DFT results

[RPBE//rev-vdW-DF2] reaction N2H4* → 2 NH2* on Ru(0001) precovered with 1.3 cod per nm², 1.59 nm² cell, cod: 1,5-cyclooctadiene (remark: not checked against measurements): reaction energy with each species adsorbed separately = -1.67 eV
[HSE06-D3(BJ)//r2SCAN+rVV10] (2×1) Ge(100) with one hydrogen atom chemisorbed on each atom of the surface dimers, etch step F2(g) → F (on a further Ge) + F (on the site's neighbour H), with the surface's Ge-H (the named bond) parted, which frees HF (the first reaction of F2 near the Ge-H end group's bond of (*Ge)2(*GeH)GeH), cell area 1.28 nm² (remark: not checked against measurements): E_rxn (product minus isolated reactants) = -4.30 eV
[optB88-vdW//rev-vdW-DF2] decomposition of surface-bound HCOOH to surface-bound COOH and H on Mo(321) with 2.7 coadsorbed CH₂CHCH₂ per nm², supercell area of 1.11 nm² (remark: not checked against measurements): reaction energy with each species adsorbed separately = -0.53 eV
[r2SCAN+rVV10//rev-vdW-DF2] reaction CH3* → CH2* + H* on Ni-terminated δ-Ni2Si(100) (axes b < a < c) precovered with 7.6 CH3 per nm², supercell area of 1.05 nm² (remark: not checked against measurements; the layer rearranges into a higher form than its reference, and a lower one may exist; the search may have missed a lower arrangement of the layer): reaction energy with each species adsorbed separately = 0.26 eV
[HSE06-D3(BJ)//r2SCAN+rVV10] clean zincblende ZnS(110), etch step F2(g) → F (on 1 S) + F (on 1 Zn) (F2 breaking its F-F bond), 1.22 nm² supercell (remark: not checked against measurements): energy change from the separated reactants to the product = -3.23 eV
[PBE0-D3(BJ) on r2SCAN+rVV10 geometries] ZnSnO₃ (amorphous), reaction Zn-O + H2 → Zn-H + H-O of one molecule with one Zn-O bond, attack on Zn in one ZnO4 unit, breaking a representative 2.07 Å bond to O with 3 Zn and 1 Sn neighbors at 80°, 109° and 125° to that bond (remark: the same calculation in r2SCAN+rVV10 missed its lab check on reaction energies; a learned potential made the glass; other bonds change too; the search is unsure in glasses with a metal; reducing the cations instead may be far more favourable; the energy may include a settling of the glass): net reaction energy E_rxn (reference: molecule in vacuum and empty glass matrix, negative values favorable) = 1.57 eV
[optB88-vdW//rev-vdW-DF2] reaction Hf(cyclo[CCHCHCHCH])(NH)Cl* → Hf(cyclo[CCHCHCHCH])(NH)* + Cl* on Hf/N-terminated HfN(100) (remark: this method puts whole depositions too far uphill): reaction energy with each species adsorbed separately = 0.52 eV
[RPBE//rev-vdW-DF2] reaction AlH2(Cp)* → AlH2* + (Cp)* on Al/Cu-terminated θ-CuAl2(101) (remark: this method puts whole depositions too far uphill): reaction energy with each species adsorbed separately = 0.15 eV
[r2SCAN+rVV10//rev-vdW-DF2] SiH₂Cl₂* dissociation to SiHCl₂* and H* on C₆H₆-precovered (1.7 nm⁻²), Si-terminated C54-TiSi₂(111), supercell area of 1.82 nm² (remark: not checked against measurements; it may split as it lands): reaction energy with each species adsorbed separately = -0.45 eV
[RPBE//rev-vdW-DF2] hydrogen transfer from adsorbed SiH₂F to the Si-terminated HfSi(210) surface (b < c < a setting) to form adsorbed SiHF (remark: not checked against measurements): reaction energy with each species adsorbed separately = 0.21 eV
[HSE06-D3(BJ)//r2SCAN+rVV10] otherwise H-covered 3C-SiC(001)-2×1, reaction BH2* → BH* + H* (decomposition of an adsorbed fragment; the group's H moves to a surface Si atom that is bonded to its site) at the two atoms of one dimer (Si-BH2 and bare Si), 1.52 nm² supercell (remark: not checked against measurements; other bonds change too; the surface rearranged as it relaxed): reaction energy = -0.09 eV
[RPBE//r2SCAN+rVV10] hydroxylated (101) surface of α-cristobalite SiO₂, 4.9 OH nm⁻², all single silanols, reaction O-Hf(NEtMe)3* + AcOH → O-Hf(NEtMe)2(OAc)* + HNEtMe (co-reactant's ligand exchange; following O-H* + Hf(NEtMe)4 → O-Hf(NEtMe)3* + HNEtMe; the grafted Hf is bonded to one O and one OH of the surface), 1.63 nm² supercell (remark: not checked against measurements; other bonds change too): E(adsorbed products) − E(separated reactants), before desorption = -0.62 eV